{"formula": "Mn4Co2SiGe", "sg": "P-4m2", "xc": "r²SCAN", "remark": "doubtful: the cells may be in different spin or electronic states, so their differences needn't come from the stated change", "excess enthalpy over a mechanical mixture of F4̄3m Mn₂CoGe and F4̄3m Mn₂CoSi [meV per atom]": -27.36}